Computed values

We ran MACE-MPA-0 (machine-learned potential) on La2ScGaO6 (P4/mmm) and found that its ΔHf is -3.14 eV/atom. When Al2TaNbO8 (P2) is calculated with PBE, the ΔHf is -2.86 eV/atom. When PbCrF5 (P21/c) is calculated with PBE+U, the ΔHf is -2.90 eV/atom. When CuTaS3 (Amm2) is calculated with PBEsol, the ΔHf is -0.51 eV/atom. When HfWV2O8 (Cmm2) is calculated with PBEsol, the ΔHf is -2.58 eV/atom. When Zn2CuGeO4 (R3m) is calculated with PBE, the ΔHf is -1.03 eV/atom. We ran WC on W2GeSiO8 (C2/m) (remark: doubtful: it includes the strain energy of another functional's geometry) and found that its ΔHf is -2.02 eV/atom. When aluminum orthotantalate (P-4m2) is calculated with PW91, the ΔHf is -2.82 eV/atom. We ran r²SCAN on W4S5Se3 (P3m1) (remark: doubtful: it includes the strain energy of another functional's geometry) and found that its ΔHf is -0.76 eV/atom. When InAlGaP3 (Cm) is calculated with LDA, the ΔHf is -0.40 eV/atom. We ran PBEsol on KScTi2O6 (I-42m) and found that its ΔHf is -2.98 eV/atom. We ran SCAN on Ga3AlSb4 (R3m) (remark: doubtful: it includes the strain energy of another functional's geometry) and found that its ΔHf is -0.17 eV/atom. When Cd2SnSe2Te (I4/mmm) is calculated with PBE, the ΔHf is -0.38 eV/atom. We ran PBEsol+D3(BJ) on GaInAsSb (R3m) and found that its ΔHf is -0.11 eV/atom. We ran PBEsol on SrAl2HfO6 (P4/mmm) (remark: doubtful: it includes the strain energy of another functional's geometry) and found that its ΔHf is -2.98 eV/atom. When La2NiAlO6 (P4/mmm) is calculated with PBEsol, the ΔHf is -2.86 eV/atom. When MnCuZnAl (P4mm) is calculated with PBEsol (remark: doubtful: it includes the strain energy of another functional's geometry), the ΔHf is -0.11 eV/atom. When TiTaSiGe (Pmm2) is calculated with PET-OMAD-S (machine-learned potential), the ΔHf is -0.42 eV/atom. We ran r2SCAN+rVV10 on Ta3NbWMo3 (Cmm2) (remark: doubtful: it includes the strain energy of another functional's geometry) and found that its ΔHf is -0.08 eV/atom. When Pb2Zn2SSe3 (Pm) is calculated with PET-OMat-S (machine-learned potential), the ΔHf is -0.48 eV/atom. When TaZr3Si3Ge (Pmm2) is calculated with PBE (remark: doubtful: it includes the strain energy of another functional's geometry), the ΔHf is -0.46 eV/atom. When Sb2GaP2As (P3m1) is calculated with PBEsol (remark: doubtful: it relaxed to a cell whose proportions differ from the given one's by over 8%), the ΔHf is 0.16 eV/atom. When Cr2ZrTiN4 (Pmm2) is calculated with PBE (remark: doubtful: it includes the strain energy of another functional's geometry), the ΔHf is -1.31 eV/atom. We ran PBEsol on LaAlP2 (P3m1) and found that its ΔHf is -0.59 eV/atom. We ran PET-OMat-S (machine-learned potential) on Sn2GeSeTe2 (P21/m) and found that its ΔHf is -0.26 eV/atom. We ran PBE on chromium(III) vanadate (Cmmm) and found that its ΔHf is -2.16 eV/atom. When Na2Hg2CSe (P-6m2) is calculated with LDA, the ΔHf is 0.50 eV/atom. We ran PET-OMat-S (machine-learned potential) on MgTiHg6 (P-6m2) and found that its ΔHf is 0.04 eV/atom. When CuInSn (Amm2) is calculated with PET-OMat-S (machine-learned potential), the ΔHf is 0.06 eV/atom. When CrRuAs2 (Pmc21) is calculated with PBEsol, the ΔHf is -0.23 eV/atom. When Ba2SbVO6 (Amm2) is calculated with r²SCAN, the ΔHf is -2.56 eV/atom. When MgAg2SnS4 (I-4) is calculated with PBEsol, the ΔHf is -0.55 eV/atom.